First-principles data

crystal & system & theory & remark & result \\
\hline
bare α-quartz SiO2(0001), closed by siloxane bridges & etch step (*O)4Si + HF(g) + NH3(g) → (*O)3SiF + *OH + NH3(g) (HF breaking the Si-O back bond, with NH3 as the proton's relay), 1.44 nm² cell & r2SCAN+rVV10 & the saddle covers only part of the step & vibrational zero-point correction to ΔE‡ with respect to the pre-reaction adsorption complex -0.01 eV; transition-state ZPVE relative to that of the separated reactants 0.14 eV \\
low-density a-InGaZnO₄ model with ρ = 4.75 g·cm⁻³ & H atom (neighbours Zn at 1.57 Å (which has 3 O); nearest O at 2.65 and 2.70 Å) with the most spin in its sphere at interstitial H (charge 0; as H on metal; nearest metals Zn at 1.6 Å, Ga at 3.5 Å, Ga at 4.1 Å, Ga at 4.2 Å and In at 4.4 Å) & HSE06 on r2SCAN geometries & a learned potential made the glass; this form is never the stable one in HSE06 & Fermi contact term of the ¹H hyperfine interaction 794 MHz; principal value of A(¹H) with the smallest magnitude 791 MHz; ¹H hyperfine interaction along the principal axis of second-strongest coupling 793 MHz; largest-magnitude principal value of the ¹H hyperfine tensor 797 MHz \\